Calculated properties

We ran r²SCAN+rVV10 on a surface Hf atom (bonded to 5 O, and to F of the adsorbate; 1.0 Å below the adsorbate-free surface's top heavy atom) beside the adsorbed product of the step WF5* → WF4* + F* (earlier: WF6 dissociates at its bond to F) on bare monoclinic-phase HfO2 (-111) substrate (adsorption density 0.76 nm⁻²) (remark: the product may have lower forms) and found that its length of the shortest hafnium–oxygen bond is 1.97 Å, its d_max(Hf–O) is 2.17 Å and its Hf–F bond length to the adsorbate is 2.14 Å.